Calculated properties

formula	case	theory	remark	binding energy per atom against isolated adatoms (positive if bound) [eV]	energy to detach one atom as an isolated adatom [eV]	energy per atom relative to the bulk metal [eV]	binding energy per atom against free atoms (positive if bound) [eV]	energy to split into adsorbed clusters of 4 and 2 atoms [eV]	energy to split into adsorbed clusters of 3 and 3 atoms [eV]
iron cluster containing 6 atoms, supported on molybdenum(110)	best structure from the search, no reaction with the substrate	r²SCAN+rVV10	this method missed its lab check	0.34	0.50	0.32	4.57	0.61	0.61